According to r2SCAN meta-GGA, Ti3MoMn2 [P4/mmm] (remark: metallic, and in good metals electrons carry most of the heat) has a B/G of 2.78, a longitudinal speed of sound of 4.89 km s⁻¹, a shear sound velocity of 2.41 km s⁻¹, a mean sound velocity vm of 2.71 km s⁻¹, a Debye temperature θD of 324 K and an amorphous limit of the lattice thermal conductivity of 0.87 W/(m K).
According to r2SCAN meta-GGA, As2 Hg1 O7 Sr1 [P-1, No. 2] has a B/G of 2.69, a longitudinal speed of sound of 4.25 km s⁻¹, a shear sound velocity of 2.12 km s⁻¹, a mean sound velocity vm of 2.38 km s⁻¹, a Debye temperature θD of 293 K and an amorphous limit of the lattice thermal conductivity of 0.81 W/(m K).
At the r2SCAN meta-GGA level, CdZn4S5 [P3m1] shows a B/G of 2.47, a longitudinal speed of sound of 5.12 km s⁻¹, a shear sound velocity of 2.62 km s⁻¹, a mean sound velocity vm of 2.94 km s⁻¹, a Debye temperature θD of 319 K and an amorphous limit of the lattice thermal conductivity of 0.77 W/(m K).
At the r2SCAN meta-GGA level, Sc4Ni2Rh [R-3m] (remark: metallic, and in good metals electrons carry most of the heat) shows a B/G of 2.16, a longitudinal speed of sound of 5.42 km s⁻¹, a shear sound velocity of 2.90 km s⁻¹, a mean sound velocity vm of 3.24 km s⁻¹, a Debye temperature θD of 369 K and an amorphous limit of the lattice thermal conductivity of 0.92 W/(m K).
According to r2SCAN meta-GGA, Ca1 Ge1 Mn1 [P4/nmm, No. 129] has a B/G of 1.29, a longitudinal speed of sound of 5.15 km s⁻¹, a shear sound velocity of 3.18 km s⁻¹, a mean sound velocity vm of 3.51 km s⁻¹, a Debye temperature θD of 376 K and an amorphous limit of the lattice thermal conductivity of 0.83 W/(m K).
At the r2SCAN meta-GGA level, Co2 Cu1 Ti3 [P4/mmm, No. 123] (remark: metallic, and in good metals electrons carry most of the heat) shows a B/G of 2.03, a longitudinal speed of sound of 6.16 km s⁻¹, a shear sound velocity of 3.36 km s⁻¹, a mean sound velocity vm of 3.74 km s⁻¹, a Debye temperature θD of 466 K and an amorphous limit of the lattice thermal conductivity of 1.3 W/(m K).
According to r2SCAN meta-GGA, Co3 Mg2 P1 [R-3m, No. 166] (remark: metallic, and in good metals electrons carry most of the heat) has a B/G of 1.59, a longitudinal speed of sound of 6.90 km s⁻¹, a shear sound velocity of 4.03 km s⁻¹, a mean sound velocity vm of 4.47 km s⁻¹, a Debye temperature θD of 573 K and an amorphous limit of the lattice thermal conductivity of 1.5 W/(m K).
At the r2SCAN meta-GGA level, ordered LaMg0.5Zn1.5Ge2 [P-4m2, No. 115] (remark: metallic, and in good metals electrons carry most of the heat) shows a B/G of 2.19, a longitudinal speed of sound of 4.24 km s⁻¹, a shear sound velocity of 2.26 km s⁻¹, a mean sound velocity vm of 2.52 km s⁻¹, a Debye temperature θD of 274 K and an amorphous limit of the lattice thermal conductivity of 0.65 W/(m K).
At the r2SCAN+U level, Co1 O12 Ru2 Sr6 [C2/m, No. 12] shows a B/G of 1.90, a longitudinal speed of sound of 6.16 km s⁻¹, a shear sound velocity of 3.43 km s⁻¹, a mean sound velocity vm of 3.82 km s⁻¹, a Debye temperature θD of 474 K and an amorphous limit of the lattice thermal conductivity of 1.3 W/(m K).
At the r2SCAN meta-GGA level, Al1 Ga2 Ni4 Sc1 [R-3m, No. 166] (remark: metallic, and in good metals electrons carry most of the heat) shows a B/G of 2.76, a longitudinal speed of sound of 5.54 km s⁻¹, a shear sound velocity of 2.74 km s⁻¹, a mean sound velocity vm of 3.07 km s⁻¹, a Debye temperature θD of 393 K and an amorphous limit of the lattice thermal conductivity of 1.1 W/(m K).
At the r2SCAN+U level, angelellite (Fe4O3(AsO4)2) shows a B/G of 2.00, a longitudinal speed of sound of 6.78 km s⁻¹, a shear sound velocity of 3.71 km s⁻¹, a mean sound velocity vm of 4.14 km s⁻¹, a Debye temperature θD of 550 K and an amorphous limit of the lattice thermal conductivity of 1.6 W/(m K).
At the r2SCAN meta-GGA level, Ba1 Pt1 Sn2 [Cmcm, No. 63] (remark: metallic, and in good metals electrons carry most of the heat) shows a B/G of 2.73, a longitudinal speed of sound of 3.19 km s⁻¹, a shear sound velocity of 1.58 km s⁻¹, a mean sound velocity vm of 1.77 km s⁻¹, a Debye temperature θD of 175 K and an amorphous limit of the lattice thermal conductivity of 0.39 W/(m K).